Calculated properties

r2SCAN meta-GGA gives an O atom (bonded to 1 In, 1 Ga and 1 Zn; to 1 In, 1 Ga and 2 Zn without the defect; 3.46 Å from the defect) at interstitial H (charge -1; as a hydroxyl; nearest metals Zn at 2.4 Å, Zn at 2.5 Å, Zn at 2.7 Å, In at 3.2 Å and Ga at 3.3 Å) in low-density amorphous structure of InGaZnO4 at 5.53 grams per cubic centimetre (remark: such values missed their lab check; a learned potential made the glass; it may ionize in a larger cell; metals trap two of the electrons, and in HSE06 such forms are almost never as stable as charge +1; includes a lasting rearrangement of the glass) a ¹⁷O quadrupole coupling C_Q (eQV_zz/h) of -5.15 MHz and an EFG tensor asymmetry of 0.64.
HSE06 on r²SCAN geometries predicts that an O atom (bonded to 3 Zn at 1.89 to 1.91 Å) in amorphous In-Zn mixed oxide with a molar In-to-Zn ratio of 1:2 (sample 2, generated by quenching, no defect introduced) (remark: such values missed their lab check; a learned potential made the glass) has a ¹⁷O quadrupole coupling C_Q (eQV_zz/h) of 4.06 MHz.